Computed values

| compound | symmetry | method | ΔEf [eV per atom] | measured |
|---|---|---|---|---|
| orthorhombic CuY2CsTeSe3 | Cmcm | r2SCAN+rVV10 | -1.7 | - |
| La3Ge5 | Cmcm | r2SCAN meta-GGA | -0.8 | - |
| cubic Sr3BaO4 | Pm-3m | r2SCAN meta-GGA | -2.9 | - |
| tetragonal CuAg2SbSe4 | I-42m | r2SCAN+rVV10 | -0.1 | - |
| Mg2Zr3N5 | P63/mmc | r2SCAN meta-GGA | -1.7 | - |
| HoIr | Pm-3m | r2SCAN meta-GGA | -1.0 | formation enthalpy = -161 kJ/mol (298 K, high temperature calorimetry) |
| Ni2RuTaRe2O11F | Amm2 | r2SCAN meta-GGA | -1.8 | - |
| orthorhombic WCs2O3 | Immm | r2SCAN+rVV10 | -1.9 | - |
| cubic Ti4Ag3NaO12 | Im-3 | r2SCAN meta-GGA | -2.2 | - |
| tetragonal Sn2Ni10CsTe4 | P4/mmm | r2SCAN+rVV10 | -0.3 | - |
| triclinic SnIn4Mg2Na8GeTeSe4S11 | P1 | r2SCAN meta-GGA | -1.1 | - |
| monoclinic MgK2SiS4 | C2 | r2SCAN+rVV10 | -1.4 | - |